Eu3B2O6 (R-3c): calculated and measured properties

Lattice constant a. Calculations give 8.941 Å with PBEsol. In the lab it is 9.069 Å (rhombohedral, single crystal, X-ray diffraction).

Lattice constant c. Calculations give 12.25 Å with PBEsol. Experiment gives 12.542 Å (rhombohedral, single crystal, X-ray diffraction).